{"compound": "BiGa5Ba5", "space_group": "P-6m2", "method": "r²SCAN", "shear modulus [GPa]": 22, "Young's modulus [GPa]": 53}
{"compound": "TlPt3As", "space_group": "P4mm", "method": "r²SCAN", "shear modulus [GPa]": 55, "Young's modulus [GPa]": 145}
{"compound": "Sc3Mg2Zr", "space_group": "P4/mmm", "method": "r²SCAN+rVV10", "shear modulus [GPa]": 34, "Young's modulus [GPa]": 85}
{"compound": "Li3VCl6", "space_group": "C2", "method": "r²SCAN", "shear modulus [GPa]": 13, "Young's modulus [GPa]": 31}
{"compound": "ZnPt2Ca2", "space_group": "Immm", "method": "r²SCAN+rVV10", "shear modulus [GPa]": 39, "Young's modulus [GPa]": 102}
{"compound": "CuAg2SbSe4", "space_group": "I-42m", "method": "r²SCAN+rVV10", "shear modulus [GPa]": 14, "Young's modulus [GPa]": 38}
{"compound": "SbAs3Te6", "space_group": "P2_1/m", "method": "r²SCAN+rVV10", "shear modulus [GPa]": 9, "Young's modulus [GPa]": 23}
{"compound": "Hf2VAl3", "space_group": "P63/mmc", "method": "r²SCAN", "shear modulus [GPa]": 97, "Young's modulus [GPa]": 232}
{"compound": "GaAlSb2", "space_group": "P-4m2", "method": "r²SCAN+rVV10", "shear modulus [GPa]": 33, "Young's modulus [GPa]": 84}
{"compound": "InMg2N", "space_group": "P6_3/mmc", "method": "r²SCAN", "shear modulus [GPa]": 23, "Young's modulus [GPa]": 61}
{"compound": "Ga5AgSe8", "space_group": "P-42m", "method": "r²SCAN", "shear modulus [GPa]": 20, "Young's modulus [GPa]": 51}
{"compound": "ordered Sn0.125Si0.875", "space_group": "P-43m", "method": "r²SCAN+rVV10", "shear modulus [GPa]": 59, "Young's modulus [GPa]": 145}